Simulation summary

Formula  Space group  Method  ΔE$_f$ [eV per atom]  expt.
monoclinic LiB$_6$S$_3$  C2/m, No. 12  DFT-PBE  -0.39  -
Li3Ni4Al9  Pm-3m  DFT-PBE  -0.39  -
tetragonal Mn$_3$RhN  P$\bar{4}$m2, No. 115  DFT-PBE  -0.28  -
orthorhombic Ba$_2$MgHfTe$_5$  Cmc2$_1$, No. 36  DFT-r2SCAN  -1.46  -
hexagonal GdNi$_4$B  P6/mmm, No. 191  DFT-r2SCAN  -0.44  -
monoclinic lutetium(III) oxide  C2/m, No. 12  r2SCAN+rVV10  -3.89  Lu2O3 (cubic, Ia-3): formation enthalpy -1878.2 kJ/mol (298 K)
trigonal LaThO$_2$N  P3m1, No. 156  DFT-HSE06  -2.92  -
L21 Fe2CoGa  Fm-3m  DFT-r2SCAN  -0.06  -
Na2CO3  C2/m  DFT-r2SCAN  -1.88  formation enthalpy -1131 kJ/mol (298 K)
hexagonal KFeH$_3$  P6$_3$/mmc, No. 194  DFT-PBE  -0.09  -
rhombohedral KFe(CO$_3$)$_2$  R$\bar{3}$, No. 148  DFT-r2SCAN  -1.67  -
orthorhombic Pr$_3$Zn$_{11}$  Immm, No. 71  DFT-PBE  -0.33  -
antiperovskite Sc$_3$AlN  -  DFT-PBE  -1.08  -
cubic FeCoP  F$\bar{4}$3m, No. 216  DFT-r2SCAN  -0.26  -
Ta4C2N  R-3m  DFT-r2SCAN  -0.82  -
monoclinic Co$_2$WCl$_7$  P2/c, No. 13  r2SCAN+U+rVV10  -1.01  -
hexagonal LaZnIn  P6$_3$/mmc, No. 194  DFT-r2SCAN  -0.56  -
Si2O3Br2  Cmcm  r2SCAN+rVV10  -2.22  -
trigonal sodium bisulfide (NaHS)  P3$_1$12, No. 151  DFT-r2SCAN  -0.80  NaHS (R-3m): formation enthalpy -238.9 kJ/mol, or -0.8253 eV/atom (298.15 K)
rhombohedral Li$_2$BaSi  R$\bar{3}$m, No. 166  r2SCANh  -0.32  -
WRh6Pt2Zn  P4/mmm  DFT-r2SCAN  -0.21  -
orthorhombic BTON (BaTaO$_2$N)  Pmc2$_1$, No. 26  DFT-PBE  -2.37  -
monoclinic RbMn$_2$F$_8$  P2/m, No. 10  r2SCAN+U  -2.77  -
tetragonal CsAuTe  I4/mmm, No. 139  HSEsol  -0.67  -